Computed values

1. gadolinium(III) sulfide (Gd<sub>2</sub>S<sub>3</sub>) (space group Pnma, orthorhombic), (001) surface plane, t<sub>film</sub> = 22.6 Å: HSE12 (remark: doubtful: it includes the strain energy of another functional's geometry) E<sub>surf</sub> 1.16 J/m2
2. Cd<sub>2</sub>Zn<sub>5</sub>S<sub>6</sub>Te (space group R3m, rhombohedral), neutral Zn vacancy (V<sub>Zn</sub>) (site 2 of 5), 42 atoms/cell: PBEsol (remark: doubtful: the moment doesn't fit the electron count, so bands are partly filled on this k-mesh) calculated largest gap near E<sub>F</sub> 0.556 eV, calculated HOMO-LUMO gap 0.000 eV
3. TaW<sub>5</sub>Mo<sub>6</sub> (space group Immm, orthorhombic): PBEsol (remark: without LO-TO splitting) maximum zone-center phonon frequency (no LO-TO splitting) 265 cm^-1
4. TlFeF<sub>6</sub> (space group R-3, rhombohedral), neutral F self-interstitial (F<sub>i</sub>), 32 atoms/cell: r2SCAN maximum change in position of a host atom 1.002 Å